{"formula": "Tl2PtCl5Br", "sg": "I4mm", "case": "neutral Pt vacancy, 36-atom cell", "xc": "GAM", "theoretical largest energy gap near the Fermi level [eV]": 1.591, "theoretical energy gap between occupied and unoccupied states [eV]": 1.591}
{"formula": "Co2Ge7Ni6SiY4", "sg": "I-42m, #121", "xc": "r2SCAN meta-GGA", "density of states within about 0.4 eV of the Fermi energy [states/eV per atom]": 0.442, "spin polarisation near the Fermi level [%]": 0.10, "highest spin moment of any atom [μ_B]": 1.167, "formation energy referenced to the P-4m2 phases of Y2CoNi3Ge4 and Y2CoNi3Si4 [meV per atom]": 0.556}
{"formula": "In6Rh", "sg": "P4/mmm, #123", "case": "zinc-for-indium substitution (site 1 of 3), doped with 2.78% zinc", "xc": "BLYP", "density of states within about 0.4 eV of the Fermi energy [states/eV per atom]": 0.428}
{"formula": "(11-20) AsGa5NP3 surface", "sg": "R3m, #160", "case": "d_slab = 3.8 Å", "xc": "HSE06 hybrid DFT", "EA [eV]": 3.26}
{"formula": "Hf5N8O4Zr3", "sg": "Imm2, #44", "xc": "MS-B86bl", "remark": "doubtful: it includes the strain energy of another functional's geometry", "formation energy referenced to the I4/mmm phases of Hf2N2O and Zr2N2O [meV per atom]": 0.758}
{"formula": "(10-10) AgGaIn2Sc4 surface", "sg": "R-3m, #166", "case": "d_slab = 4.2 Å", "xc": "HSE06 hybrid DFT", "theoretical E_gap [eV]": 0.00}
{"formula": "RbNaS", "sg": "P4/nmm", "case": "(100) surface, 9.3 Å film", "xc": "HSE06 hybrid DFT", "VBM depth below vacuum [eV]": 4.02}
{"formula": "Zr6N2O", "sg": "Pnnm", "case": "(001) surface, 14.6 Å film", "xc": "HISS", "remark": "doubtful: it includes the strain energy of another functional's geometry", "E_surf [J/m^2]": 2.35}